Calculated properties

Compound & Symmetry & Case & Functional & Remark & Result \\
\hline
theta-tantalum nitride & No. 187 & Au_Ta & RPBE & not checked against measurements & V_rel 4.1 Å3; slope of the defect formation energy versus biaxial strain in the (001) plane (tensile positive) -214 meV/%; ∂E_form/∂ε for [100] uniaxial loading with free lateral relaxation, tensile strain positive -76 meV/% \\
reaction RhCp(CO)2(g) + 5 HCOOH(g) → Rh(s) + 12 CO(g) + 15/2 H2(g) & - & - & RPBE//rev-vdW-DF2 & this method missed its lab check, putting depositions too far uphill & reaction energy from total electronic energies 11.35 eV; ΔG at 200 °C with each gas at 1 bar 0.33 eV; ΔG at 300 °C with each gas at 1 bar -1.54 eV; ΔG at 400 °C with each gas at 1 bar -3.41 eV \\
amorphous SiCN:H dielectric whose H atomic fraction is 21% (represented by Si₄₆N₃₂C₂₆H₂₈) & - & reaction Si-N + H2O → Si-OH + H-N of one molecule with one Si-N bond, at one 1.79 Å bond picked as typical, with the attacked Si bonded to 4 N, and the leaving N to 3 Si at angles of 115° and 124° to the bond & r2SCAN on r2SCAN+rVV10 geometries & the same calculation in r2SCAN+rVV10 missed its lab check on reaction energies; the glass is a bond-switching model; this glass's gap and easiest reactions may be those of defects & reaction energy relative to the gas-phase molecule and the pristine glass (negative = exothermic) 1.63 eV \\
the aqueous conversion of [Ge(C2H4NO2)(OH)3] (trigonal bipyramidal, singlet, ligand bound by 1 O on N and 1 carbonyl O, protonated at amide N) to [Ge(C2H4NO2)(OH)3(H2O)] (octahedral, singlet, ligand bound by 1 O on N and 1 carbonyl O, protonated at amide N) & - & balanced by liquid water; ligand, in any protonation state: acetohydroxamate & LC-ωPBE-D3(BJ)/SMD//B3LYP-D4 with no outer waters & not checked against measurements & standard-state Gibbs free energy change (25 °C) 29.8 kJ mol⁻¹ \\